{"compound": "monoclinic Ba2Si3O8 (dibarium trisilicate)", "space_group": "P21/c, no. 14", "system": "negative charge carriers (e⁻)", "method": "r2SCAN+SOC", "Seebeck coefficient at 900 K and a carrier concentration of 1e+18 cm⁻³ [uV/K]": -537, "Seebeck coefficient at 900 K and a carrier concentration of 1e+19 cm⁻³ [uV/K]": -340, "Seebeck coefficient at 900 K and a carrier concentration of 1e+20 cm⁻³ [uV/K]": -152}
{"compound": "Bi2WO6", "space_group": "C2/m", "system": "holes", "method": "HSE06+SOC", "Seebeck coefficient at 900 K and a carrier concentration of 1e+18 cm⁻³ [uV/K]": 777, "Seebeck coefficient at 900 K and a carrier concentration of 1e+19 cm⁻³ [uV/K]": 579, "Seebeck coefficient at 900 K and a carrier concentration of 1e+20 cm⁻³ [uV/K]": 380, "Seebeck coefficient at 900 K and a carrier concentration of 1e+21 cm⁻³ [uV/K]": 186}
{"compound": "y-yttrium pyrosilicate", "system": "valence-band holes", "method": "HSE06+SOC", "remark": "The holes are so heavy that they may hop rather than move in bands, which the calculation assumes", "Seebeck coefficient at 900 K and a carrier concentration of 1e+18 cm⁻³ [uV/K]": 822, "Seebeck coefficient at 900 K and a carrier concentration of 1e+19 cm⁻³ [uV/K]": 624, "Seebeck coefficient at 900 K and a carrier concentration of 1e+20 cm⁻³ [uV/K]": 426, "Seebeck coefficient at 900 K and a carrier concentration of 1e+21 cm⁻³ [uV/K]": 228}
{"compound": "rhombohedral CuO3Ta", "space_group": "R-3, no. 148", "system": "valence-band holes", "method": "r2SCAN+SOC", "remark": "The undoped crystal's own electrons and holes change the coefficient by 10 μV/K or more up to 10¹⁸ per cm³ at 900 K, and the second set's often at heavier doping and lower temperature too. Those values hang on the gap, and on giving electrons and holes the same relaxation time. r2SCAN usually makes a gap too narrow. HSE06 gives these bands a gap of 2.93 eV; The holes are so heavy that they may hop rather than move in bands, which the calculation assumes", "Seebeck coefficient at 900 K and a carrier concentration of 1e+18 cm⁻³ [uV/K]": 594, "Seebeck coefficient at 900 K and a carrier concentration of 1e+19 cm⁻³ [uV/K]": 728, "Seebeck coefficient at 900 K and a carrier concentration of 1e+20 cm⁻³ [uV/K]": 533, "Seebeck coefficient at 900 K and a carrier concentration of 1e+21 cm⁻³ [uV/K]": 334}
{"compound": "orthorhombic MoO2Cl2·H2O", "space_group": "Pmn21, no. 31", "system": "negative charge carriers (e⁻)", "method": "HSE06+SOC", "Seebeck coefficient at 900 K and a carrier concentration of 1e+18 cm⁻³ [uV/K]": -804, "Seebeck coefficient at 900 K and a carrier concentration of 1e+19 cm⁻³ [uV/K]": -605, "Seebeck coefficient at 900 K and a carrier concentration of 1e+20 cm⁻³ [uV/K]": -406, "Seebeck coefficient at 900 K and a carrier concentration of 1e+21 cm⁻³ [uV/K]": -203}
{"compound": "monoclinic Ga2S2Se2Zn", "space_group": "C2, no. 5", "system": "negative charge carriers (e⁻)", "method": "r2SCAN+SOC", "Seebeck coefficient at 900 K and a carrier concentration of 1e+18 cm⁻³ [uV/K]": -452, "Seebeck coefficient at 900 K and a carrier concentration of 1e+19 cm⁻³ [uV/K]": -262, "Seebeck coefficient at 900 K and a carrier concentration of 1e+20 cm⁻³ [uV/K]": -123}
{"compound": "monoclinic AsBi2S2", "space_group": "C2/m, no. 12", "system": "negative charge carriers (e⁻)", "method": "r2SCAN+SOC", "remark": "The undoped crystal's own electrons and holes change the coefficient by 10 μV/K or more up to 10¹⁹ per cm³ at 300 K, up to 10²⁰ at 600 K and up to 10²⁰ at 900 K, and the second set's often at heavier doping and lower temperature too. Those values hang on the gap, and on giving electrons and holes the same relaxation time. r2SCAN usually makes a gap too narrow. HSE06 gives these bands a gap of 0.12 eV", "Seebeck coefficient at 900 K and a carrier concentration of 1e+18 cm⁻³ [uV/K]": -49, "Seebeck coefficient at 900 K and a carrier concentration of 1e+19 cm⁻³ [uV/K]": -68, "Seebeck coefficient at 900 K and a carrier concentration of 1e+20 cm⁻³ [uV/K]": -154, "Seebeck coefficient at 900 K and a carrier concentration of 1e+21 cm⁻³ [uV/K]": -80}
{"compound": "orthorhombic CN4Si2", "space_group": "Aea2, no. 41", "system": "valence-band holes", "method": "HSE06+SOC", "Seebeck coefficient at 900 K and a carrier concentration of 1e+18 cm⁻³ [uV/K]": 854, "Seebeck coefficient at 900 K and a carrier concentration of 1e+19 cm⁻³ [uV/K]": 656, "Seebeck coefficient at 900 K and a carrier concentration of 1e+20 cm⁻³ [uV/K]": 458, "Seebeck coefficient at 900 K and a carrier concentration of 1e+21 cm⁻³ [uV/K]": 262}
{"compound": "AlGeS", "space_group": "R-3m", "system": "electrons", "method": "HSE06+SOC", "Seebeck coefficient at 900 K and a carrier concentration of 1e+18 cm⁻³ [uV/K]": -233, "Seebeck coefficient at 900 K and a carrier concentration of 1e+19 cm⁻³ [uV/K]": -485, "Seebeck coefficient at 900 K and a carrier concentration of 1e+20 cm⁻³ [uV/K]": -304, "Seebeck coefficient at 900 K and a carrier concentration of 1e+21 cm⁻³ [uV/K]": -133}
{"compound": "rhombohedral Sc2(SO4)3 (scandium(III) sulfate)", "space_group": "R-3c, no. 167", "system": "valence-band holes", "method": "r2SCAN+SOC", "Seebeck coefficient at 900 K and a carrier concentration of 1e+18 cm⁻³ [uV/K]": 810, "Seebeck coefficient at 900 K and a carrier concentration of 1e+19 cm⁻³ [uV/K]": 611, "Seebeck coefficient at 900 K and a carrier concentration of 1e+20 cm⁻³ [uV/K]": 414, "Seebeck coefficient at 900 K and a carrier concentration of 1e+21 cm⁻³ [uV/K]": 222}
{"compound": "triclinic AsS2Te", "space_group": "P1, no. 1", "system": "negative charge carriers (e⁻)", "method": "r2SCAN+SOC", "remark": "The undoped crystal's own electrons and holes change the coefficient by 10 μV/K or more up to 10¹⁸ per cm³ at 900 K, and the second set's often at heavier doping and lower temperature too. Those values hang on the gap, and on giving electrons and holes the same relaxation time. r2SCAN usually makes a gap too narrow. HSE06 gives these bands a gap of 1.45 eV", "Seebeck coefficient at 900 K and a carrier concentration of 1e+18 cm⁻³ [uV/K]": -568, "Seebeck coefficient at 900 K and a carrier concentration of 1e+19 cm⁻³ [uV/K]": -430, "Seebeck coefficient at 900 K and a carrier concentration of 1e+20 cm⁻³ [uV/K]": -237, "Seebeck coefficient at 900 K and a carrier concentration of 1e+21 cm⁻³ [uV/K]": -78}
{"compound": "KAuF4", "space_group": "I4/mcm", "system": "electrons", "method": "HSE06+SOC", "Seebeck coefficient at 900 K and a carrier concentration of 1e+18 cm⁻³ [uV/K]": -823, "Seebeck coefficient at 900 K and a carrier concentration of 1e+19 cm⁻³ [uV/K]": -624, "Seebeck coefficient at 900 K and a carrier concentration of 1e+20 cm⁻³ [uV/K]": -426, "Seebeck coefficient at 900 K and a carrier concentration of 1e+21 cm⁻³ [uV/K]": -226}
{"compound": "monoclinic O9Pb3TiZr2", "space_group": "Cm, no. 8", "system": "negative charge carriers (e⁻)", "method": "r2SCAN+SOC", "Seebeck coefficient at 900 K and a carrier concentration of 1e+18 cm⁻³ [uV/K]": -698, "Seebeck coefficient at 900 K and a carrier concentration of 1e+19 cm⁻³ [uV/K]": -500, "Seebeck coefficient at 900 K and a carrier concentration of 1e+20 cm⁻³ [uV/K]": -306, "Seebeck coefficient at 900 K and a carrier concentration of 1e+21 cm⁻³ [uV/K]": -131}
{"compound": "orthorhombic AsCdGeP", "space_group": "I212121, no. 24", "system": "negative charge carriers (e⁻)", "method": "HSE06+SOC", "Seebeck coefficient at 900 K and a carrier concentration of 1e+18 cm⁻³ [uV/K]": -333, "Seebeck coefficient at 900 K and a carrier concentration of 1e+19 cm⁻³ [uV/K]": -168, "Seebeck coefficient at 900 K and a carrier concentration of 1e+20 cm⁻³ [uV/K]": -137}
{"compound": "triclinic GaInSe2Te2Zn", "space_group": "P1, no. 1", "system": "negative charge carriers (e⁻)", "method": "HSE06+SOC", "Seebeck coefficient at 900 K and a carrier concentration of 1e+18 cm⁻³ [uV/K]": -458, "Seebeck coefficient at 900 K and a carrier concentration of 1e+19 cm⁻³ [uV/K]": -274, "Seebeck coefficient at 900 K and a carrier concentration of 1e+20 cm⁻³ [uV/K]": -152}
{"compound": "monoclinic ClMoO4Tb", "space_group": "C2/m, no. 12", "system": "valence-band holes", "method": "HSE06", "Seebeck coefficient at 900 K and a carrier concentration of 1e+18 cm⁻³ [uV/K]": 763, "Seebeck coefficient at 900 K and a carrier concentration of 1e+19 cm⁻³ [uV/K]": 565, "Seebeck coefficient at 900 K and a carrier concentration of 1e+20 cm⁻³ [uV/K]": 365, "Seebeck coefficient at 900 K and a carrier concentration of 1e+21 cm⁻³ [uV/K]": 159}
{"compound": "monoclinic As2SSe2", "space_group": "C2/m, no. 12", "system": "valence-band holes", "method": "r2SCAN+SOC", "remark": "The undoped crystal's own electrons and holes change the coefficient by 10 μV/K or more up to 10¹⁹ per cm³ at 900 K, and the second set's often at heavier doping and lower temperature too. Those values hang on the gap, and on giving electrons and holes the same relaxation time. r2SCAN usually makes a gap too narrow. HSE06 gives these bands a gap of 1.18 eV", "Seebeck coefficient at 900 K and a carrier concentration of 1e+18 cm⁻³ [uV/K]": 168, "Seebeck coefficient at 900 K and a carrier concentration of 1e+19 cm⁻³ [uV/K]": 504, "Seebeck coefficient at 900 K and a carrier concentration of 1e+20 cm⁻³ [uV/K]": 321, "Seebeck coefficient at 900 K and a carrier concentration of 1e+21 cm⁻³ [uV/K]": 142}
{"compound": "K2TiS3", "space_group": "C2/c", "system": "electrons", "method": "r2SCAN+SOC", "Seebeck coefficient at 900 K and a carrier concentration of 1e+18 cm⁻³ [uV/K]": -709, "Seebeck coefficient at 900 K and a carrier concentration of 1e+19 cm⁻³ [uV/K]": -517, "Seebeck coefficient at 900 K and a carrier concentration of 1e+20 cm⁻³ [uV/K]": -317, "Seebeck coefficient at 900 K and a carrier concentration of 1e+21 cm⁻³ [uV/K]": -108}
{"compound": "hexagonal Nb3PbS6", "space_group": "P63/mcm, no. 193", "system": "valence-band holes", "method": "r2SCAN+SOC", "remark": "The undoped crystal's own electrons and holes change the coefficient by 10 μV/K or more up to 10²¹ per cm³ at 300 K, up to 10²¹ at 600 K and up to 10²¹ at 900 K, and the second set's often at heavier doping and lower temperature too. Those values hang on the overlap, and on giving electrons and holes the same relaxation time. r2SCAN can close a real gap. HSE06 gives these bands no gap", "Seebeck coefficient at 900 K and a carrier concentration of 1e+18 cm⁻³ [uV/K]": 41, "Seebeck coefficient at 900 K and a carrier concentration of 1e+19 cm⁻³ [uV/K]": 40, "Seebeck coefficient at 900 K and a carrier concentration of 1e+20 cm⁻³ [uV/K]": 40, "Seebeck coefficient at 900 K and a carrier concentration of 1e+21 cm⁻³ [uV/K]": 31}
{"compound": "CuAuS4", "space_group": "P2/c", "system": "holes", "method": "r2SCAN+SOC", "remark": "The undoped crystal's own electrons and holes change the coefficient by 10 μV/K or more up to 10¹⁸ per cm³ at 300 K, up to 10¹⁹ at 600 K and up to 10²⁰ at 900 K, and the second set's often at heavier doping and lower temperature too. Those values, of which some even have their sign reversed, hang on the gap, and on giving electrons and holes the same relaxation time. r2SCAN usually makes a gap too narrow. HSE06 gives these bands a gap of 0.71 eV", "Seebeck coefficient at 900 K and a carrier concentration of 1e+18 cm⁻³ [uV/K]": -24, "Seebeck coefficient at 900 K and a carrier concentration of 1e+19 cm⁻³ [uV/K]": 2, "Seebeck coefficient at 900 K and a carrier concentration of 1e+20 cm⁻³ [uV/K]": 169, "Seebeck coefficient at 900 K and a carrier concentration of 1e+21 cm⁻³ [uV/K]": 122}
{"compound": "Rb2P2S6", "space_group": "Immm", "system": "holes", "method": "r2SCAN+SOC", "Seebeck coefficient at 900 K and a carrier concentration of 1e+18 cm⁻³ [uV/K]": 735, "Seebeck coefficient at 900 K and a carrier concentration of 1e+19 cm⁻³ [uV/K]": 536, "Seebeck coefficient at 900 K and a carrier concentration of 1e+20 cm⁻³ [uV/K]": 339, "Seebeck coefficient at 900 K and a carrier concentration of 1e+21 cm⁻³ [uV/K]": 149}
{"compound": "Li3Zn2SbO6", "space_group": "C2/m", "system": "electrons", "method": "r2SCAN+SOC", "Seebeck coefficient at 900 K and a carrier concentration of 1e+18 cm⁻³ [uV/K]": -529, "Seebeck coefficient at 900 K and a carrier concentration of 1e+19 cm⁻³ [uV/K]": -333, "Seebeck coefficient at 900 K and a carrier concentration of 1e+20 cm⁻³ [uV/K]": -152}
{"compound": "huntite-type B4O12Sc3Y", "system": "negative charge carriers (e⁻)", "method": "HSE06+SOC", "remark": "The electrons are so heavy that they may hop rather than move in bands, which the calculation assumes", "Seebeck coefficient at 900 K and a carrier concentration of 1e+18 cm⁻³ [uV/K]": -837, "Seebeck coefficient at 900 K and a carrier concentration of 1e+19 cm⁻³ [uV/K]": -639, "Seebeck coefficient at 900 K and a carrier concentration of 1e+20 cm⁻³ [uV/K]": -440, "Seebeck coefficient at 900 K and a carrier concentration of 1e+21 cm⁻³ [uV/K]": -239}
{"compound": "cubic B6Mg4O13", "space_group": "I-43m, no. 217", "system": "valence-band holes", "method": "r2SCAN+SOC", "remark": "The holes are so heavy that they may hop rather than move in bands, which the calculation assumes", "Seebeck coefficient at 900 K and a carrier concentration of 1e+18 cm⁻³ [uV/K]": 893, "Seebeck coefficient at 900 K and a carrier concentration of 1e+19 cm⁻³ [uV/K]": 694, "Seebeck coefficient at 900 K and a carrier concentration of 1e+20 cm⁻³ [uV/K]": 496, "Seebeck coefficient at 900 K and a carrier concentration of 1e+21 cm⁻³ [uV/K]": 297}
{"compound": "Sr6TeSe3S2", "space_group": "C2/m", "system": "electrons", "method": "r2SCAN+SOC", "Seebeck coefficient at 900 K and a carrier concentration of 1e+18 cm⁻³ [uV/K]": -634, "Seebeck coefficient at 900 K and a carrier concentration of 1e+19 cm⁻³ [uV/K]": -436, "Seebeck coefficient at 900 K and a carrier concentration of 1e+20 cm⁻³ [uV/K]": -242, "Seebeck coefficient at 900 K and a carrier concentration of 1e+21 cm⁻³ [uV/K]": -81}
{"compound": "monoclinic B2BeNa2O5", "space_group": "C2/c, no. 15", "system": "negative charge carriers (e⁻)", "method": "r2SCAN+SOC", "Seebeck coefficient at 900 K and a carrier concentration of 1e+18 cm⁻³ [uV/K]": -563, "Seebeck coefficient at 900 K and a carrier concentration of 1e+19 cm⁻³ [uV/K]": -366, "Seebeck coefficient at 900 K and a carrier concentration of 1e+20 cm⁻³ [uV/K]": -180}
{"compound": "tetragonal Be4SeTe3", "space_group": "P-4m2, no. 115", "system": "valence-band holes", "method": "r2SCAN+SOC", "Seebeck coefficient at 900 K and a carrier concentration of 1e+18 cm⁻³ [uV/K]": 598, "Seebeck coefficient at 900 K and a carrier concentration of 1e+19 cm⁻³ [uV/K]": 402, "Seebeck coefficient at 900 K and a carrier concentration of 1e+20 cm⁻³ [uV/K]": 219, "Seebeck coefficient at 900 K and a carrier concentration of 1e+21 cm⁻³ [uV/K]": 78}
{"compound": "LaTa3O9", "space_group": "P21/m", "system": "electrons", "method": "HSE06+SOC", "Seebeck coefficient at 900 K and a carrier concentration of 1e+18 cm⁻³ [uV/K]": -694, "Seebeck coefficient at 900 K and a carrier concentration of 1e+19 cm⁻³ [uV/K]": -496, "Seebeck coefficient at 900 K and a carrier concentration of 1e+20 cm⁻³ [uV/K]": -302, "Seebeck coefficient at 900 K and a carrier concentration of 1e+21 cm⁻³ [uV/K]": -130}
{"compound": "orthorhombic Ca2In2O5", "space_group": "Ima2, no. 46", "system": "negative charge carriers (e⁻)", "method": "r2SCAN+SOC", "Seebeck coefficient at 900 K and a carrier concentration of 1e+18 cm⁻³ [uV/K]": -507, "Seebeck coefficient at 900 K and a carrier concentration of 1e+19 cm⁻³ [uV/K]": -311, "Seebeck coefficient at 900 K and a carrier concentration of 1e+20 cm⁻³ [uV/K]": -136}
{"compound": "tetragonal C10H6CaN4O4", "space_group": "I41/amd, no. 141", "system": "valence-band holes", "method": "r2SCAN+SOC", "remark": "The holes are so heavy that they may hop rather than move in bands, which the calculation assumes", "Seebeck coefficient at 900 K and a carrier concentration of 1e+18 cm⁻³ [uV/K]": 817, "Seebeck coefficient at 900 K and a carrier concentration of 1e+19 cm⁻³ [uV/K]": 618, "Seebeck coefficient at 900 K and a carrier concentration of 1e+20 cm⁻³ [uV/K]": 420, "Seebeck coefficient at 900 K and a carrier concentration of 1e+21 cm⁻³ [uV/K]": 218}
{"compound": "tetragonal ThOSe (thorium oxyselenide)", "space_group": "P4/nmm, no. 129", "system": "valence-band holes", "method": "r2SCAN+SOC", "remark": "The undoped crystal's own electrons and holes change the coefficient by 10 μV/K or more up to 10¹⁸ per cm³ at 900 K, and the second set's often at heavier doping and lower temperature too. Those values hang on the gap, and on giving electrons and holes the same relaxation time. r2SCAN usually makes a gap too narrow. HSE06 gives these bands a gap of 1.36 eV", "Seebeck coefficient at 900 K and a carrier concentration of 1e+18 cm⁻³ [uV/K]": 591, "Seebeck coefficient at 900 K and a carrier concentration of 1e+19 cm⁻³ [uV/K]": 409, "Seebeck coefficient at 900 K and a carrier concentration of 1e+20 cm⁻³ [uV/K]": 226, "Seebeck coefficient at 900 K and a carrier concentration of 1e+21 cm⁻³ [uV/K]": 85}
{"compound": "monoclinic AlO4W", "space_group": "C2/m, no. 12", "system": "valence-band holes", "method": "r2SCAN+U+SOC", "remark": "The holes are so heavy that they may hop rather than move in bands, which the calculation assumes", "Seebeck coefficient at 900 K and a carrier concentration of 1e+18 cm⁻³ [uV/K]": 839, "Seebeck coefficient at 900 K and a carrier concentration of 1e+19 cm⁻³ [uV/K]": 641, "Seebeck coefficient at 900 K and a carrier concentration of 1e+20 cm⁻³ [uV/K]": 442, "Seebeck coefficient at 900 K and a carrier concentration of 1e+21 cm⁻³ [uV/K]": 239}